DFT results

Crystal & Symmetry & Case & Theory & Remark & Result \\
\hline
NiAl8MoTa2 & P3m1 & - & TM & - & calculated band gap Eg 0.00 eV \\
Li3SbNi2O6 & C2/m & (010)-oriented surface, 13.4 Å slab & r2SCAN meta-GGA & - & largest atomic spin magnetic moment 1.665 Bohr magnetons \\
Pt4BaSi4 & I4/m & (100)-oriented surface, 12.7 Å slab & optPBE-vdW & - & E_vac − EF 4.39 eV \\
Bi2SbGaTe6 & Pm & sheet, 2 layers & r2SCAN+rVV10 & - & ionization energy 5.12 eV \\
Cu2MoO5 & C2/m & neutral O vacancy (4-fold site), 32-atom cell & r2SCAN+rVV10 & - & net magnetic moment of the simulation cell (spin only) 6 Bohr magnetons; largest atomic spin magnetic moment 0.648 Bohr magnetons \\
Ta2WMo2 & Fmm2 & (010) surface, 9.1 Å film & DFT-LDA & doubtful: it includes the strain energy of another functional's geometry & surface energy σ 3.06 J/m^2 \\
Zn4SeSTe2 & I-4 & - & WC & doubtful: it includes the strain energy of another functional's geometry & formation energy referenced to the I-42d phases of Zn2SeTe and Zn2STe 1.118 meV/atom \\
PdCo2Fe2 & I4/mmm & (101)-oriented surface, 10.9 Å slab & optB88-vdW & - & E_vac − EF 4.23 eV \\
KBr3 & R-3m & neutral vacant K site (Va_K), Br-rich case, periodic cell with 32 atoms & HSE06 hybrid DFT & doubtful: it includes the strain energy of another functional's geometry & ΔEf 1.10 eV \\
Mo8Ti & C2/m & (100)-oriented surface, 6.0 Å slab & DFT (PBEsol) & - & electronic DOS in a window of about ±0.2 eV centered on the Fermi energy 1.071 states/eV per atom \\
Zr2CoNiSb2 & I-42d & (110) surface, 8.5 Å film & DFT (PBEsol) & - & E_vac − EF 4.16 eV \\
Ga2IrLa5 & Pbam & neutral vacant La site (Va_La) (next to 1 Ir), 32-atom supercell & r2SCAN meta-GGA & - & largest displacement of a host atom 0.696 angstrom \\